First-principles data

| crystal | case | functional | remark | result |
|---|---|---|---|---|
| otherwise H-covered Si(001)-2×1 with unrebonded SB steps | reaction SiH3* + H* → SiH2* + H2(g) (elimination from an adsorbed fragment; the group's H leaves with the other site's H) at two neighbouring atoms of a step's edge (Si-SiH3 and Si-H), 4.73 nm² cell | transition-state theory on RPBE//r2SCAN+rVV10 | not checked against measurements | log10 of the rate constant of crossing the barrier in s⁻¹ (400 °C) -5.3; log10 of the rate constant of crossing the barrier in s⁻¹ (600 °C) -1.1; log10 of the rate constant of crossing the barrier in s⁻¹ (800 °C) 1.6; log10 of the rate constant of crossing the barrier in s⁻¹ (1000 °C) 3.5 |
| amorphous SiO2 surface with an OH density of 4.1 nm⁻² | etch step (*O)3SiF + HF(g) + H2O(g) → (*O)2SiF2 + *OH + H2O(g) (HF breaking the Si-O back bond, with H2O as the proton's relay), Si site, starting bonds (Å): F 1.58, O 1.60, O 1.61, O 1.63, cell 1.45 nm² | transition-state theory on HSE06-D3(BJ)//r2SCAN+rVV10 | r2SCAN+rVV10 missed its lab check on barriers; one patch of a glass that a learned potential made; one site of one small amorphous model; the reference surface relaxed to a lower form; the surface is metastable, as it has a lower form | log10 of the rate constant of crossing the barrier in s⁻¹ (from the adsorbed state, 25 °C) -3.7; log10 of the rate constant of crossing the barrier in s⁻¹ (from the adsorbed state, 250 °C) 2.7; log10 of the rate constant of crossing the barrier in s⁻¹ (from the adsorbed state, 600 °C) 6.0 |